DFT results

(11-20) SnRh3Li2 surface in P-3m1, #164 | RPBE | DFT-RPBE adsorption energy E_ads of H -0.77 eV | OH adsorption energy using the revised PBE functional of Hammer, Hansen and Nørskov -0.90 eV | RPBE adsorption energy of H relative to that of OH 0.13 eV
BeAg2SiSeS3 in Pc, #7 | r²SCAN+rVV10 | incompressibility 73 GPa
NaHf2NS2 in P-3m1 | r2SCAN meta-GGA | elastic shear modulus 65 GPa | Young modulus 162 GPa
GdGe26Si26Bi in R3m, #160 | r2SCAN meta-GGA | calculated band gap 0.4 eV
SnSiO2F4 in Cmme, #67 | r²SCAN+rVV10 | net spin moment 0.0 μ_B/atom
PbTiSnO6 in P21/c | r²SCAN+rVV10 | volumetric mass density 7.38 g/cm^3 | signed distance to the hull of all other phases (positive above) 16 meV atom⁻¹ | cohesive energy 5.28 eV atom⁻¹
SrCs2F4 in Pbam, #55 | r2SCAN meta-GGA | ΔH_f -3.4 eV atom⁻¹
(001) Ir2FrB2 surface in I4/mmm, #139 | r²SCAN+rVV10 | surface energy per unit area 0.4 J/m²